Calculated properties

[r2SCAN+U] orthorhombic O3SiW (space group Pmma, #51): heat of formation = -2.04 eV/atom
[r2SCAN+rVV10] rhombohedral Br7MoTc (space group R-3m, #166): net magnetic moment μ = 0.00 μB/atom
[DFT (r2SCAN)] tetragonal Ga3H8Li2Sc3Ti2 (space group P4/mmm, #123): heat of formation = -0.57 eV/atom
[the RPA on formation and cohesion (on r2SCAN's orbitals)] orthorhombic In4NaTl (space group Immm, #71) (remark: from fcc In): energy of formation from the elements within the RPA = -0.07 eV/atom